Simulation summary

Calculations on atomic O adsorbed on fluorinated bixbyite Y2O3(111), with 9.3 F per nm² (coverage 0.52 per nm²) with r2SCAN+rVV10 (remark: one of several forms of this termination) yield a shortest O-Y bond length between adsorbate and surface of 2.32 Å and a shortest adsorbate O–surface O bond length of 1.47 Å.